HSE06 run on t-ZrO2, Ag replacing Zr finished: shortest Ag–O separation, defect charge -2 = 2.14 Å, off-centre displacement of the Ag atom at charge -2 = 0.16 Å, shortest Ag–O separation, defect charge -3 = 2.35 Å, off-centre displacement of the Ag atom at charge -3 = 0.00 Å
r2SCAN run on orthorhombic ZrPbO3, Ag replacing Pb, on the 4h site with 8 O neighbours at a mean 2.73 Å finished: shortest Ag–O separation, defect charge +1 = 1.99 Å, off-centre displacement of the Ag atom at charge +1 = 1.31 Å, shortest Ag–O separation, defect charge -1 = 2.40 Å, off-centre displacement of the Ag atom at charge -1 = 0.11 Å, shortest Ag–O separation, defect charge -3 = 2.93 Å, off-centre displacement of the Ag atom at charge -3 = 0.79 Å
r2SCAN run on β-Ga2O3 [C2/m], Ag on Ga's site, on the 4i site with 6 O neighbours at a mean 2.00 Å (remark: this charge state isn't settled) finished: shortest Ag–O separation, defect charge +2 = 1.99 Å, off-centre displacement of the Ag atom at charge +2 = 0.07 Å, shortest Ag–O separation, defect charge +1 = 1.99 Å, off-centre displacement of the Ag atom at charge +1 = 0.06 Å, shortest Ag–O separation, defect charge 0 = 2.08 Å, off-centre displacement of the Ag atom at charge 0 = 0.03 Å
DD-RSH-CAM run on A-type La2O3, Ag replacing La finished: shortest Ag–O separation, defect charge -4 = 2.87 Å, off-centre displacement of the Ag atom at charge -4 = 0.53 Å
DD-RSH-CAM run on α-Al2O3 [R-3c, no. 167], Ag interstitial (remark: the guest may have taken a host atom's site) finished: shortest Ag–O separation, defect charge +4 = 1.93 Å, shortest Ag–O separation, defect charge +3 = 2.00 Å, shortest Ag–O separation, defect charge +2 = 2.00 Å, shortest Ag–O separation, defect charge +1 = 2.04 Å
DD-RSH-CAM run on sinoite (Si2ON2), Ag interstitial finished: shortest Ag–O separation, defect charge +1 = 2.36 Å, shortest Ag–O separation, defect charge 0 = 2.55 Å, shortest Ag–O separation, defect charge -1 = 2.29 Å
r2SCAN run on Cu2O [Pn-3m], Ag on Cu's site finished: shortest Ag–O separation, defect charge 0 = 2.11 Å, off-centre displacement of the Ag atom at charge 0 = 0.01 Å
DD-RSH-CAM run on rutile (TiO2), Ag replacing Ti finished: shortest Ag–O separation, defect charge -2 = 2.10 Å, off-centre displacement of the Ag atom at charge -2 = 0.00 Å, shortest Ag–O separation, defect charge -3 = 2.21 Å, off-centre displacement of the Ag atom at charge -3 = 0.00 Å
HSE06 run on low quartz (SiO2), Ag replacing Si finished: shortest Ag–O separation, defect charge -2 = 1.99 Å, off-centre displacement of the Ag atom at charge -2 = 0.68 Å, shortest Ag–O separation, defect charge -3 = 2.10 Å, off-centre displacement of the Ag atom at charge -3 = 0.83 Å
DD-RSH-CAM run on cubic Y2O3, Ag replacing Y, on the 8a site with 6 O neighbours at a mean 2.28 Å finished: shortest Ag–O separation, defect charge +2 = 2.02 Å, off-centre displacement of the Ag atom at charge +2 = 0.00 Å, shortest Ag–O separation, defect charge +1 = 2.05 Å, off-centre displacement of the Ag atom at charge +1 = 0.01 Å, shortest Ag–O separation, defect charge 0 = 2.26 Å, off-centre displacement of the Ag atom at charge 0 = 0.00 Å
DD-RSH-CAM run on rutile SnO2 [P42/mnm, no. 136], Ag replacing Sn finished: shortest Ag–O separation, defect charge +1 = 2.00 Å, off-centre displacement of the Ag atom at charge +1 = 0.00 Å, shortest Ag–O separation, defect charge 0 = 2.01 Å, off-centre displacement of the Ag atom at charge 0 = 0.00 Å, shortest Ag–O separation, defect charge -1 = 2.12 Å, off-centre displacement of the Ag atom at charge -1 = 0.00 Å
DD-RSH-CAM run on alpha-SnO [P4/nmm, no. 129], Ag replacing Sn finished: shortest Ag–O separation, defect charge -1 = 2.52 Å, off-centre displacement of the Ag atom at charge -1 = 0.34 Å
DD-RSH-CAM run on MgO [Fm-3m], Ag on Mg's site (remark: this charge state isn't settled) finished: shortest Ag–O separation, defect charge 0 = 2.16 Å, off-centre displacement of the Ag atom at charge 0 = 0.00 Å, shortest Ag–O separation, defect charge -1 = 2.30 Å, off-centre displacement of the Ag atom at charge -1 = 0.00 Å
r2SCAN run on monoclinic HfO2 [P21/c, no. 14], Ag interstitial finished: shortest Ag–O separation, defect charge +3 = 1.98 Å, shortest Ag–O separation, defect charge -1 = 2.13 Å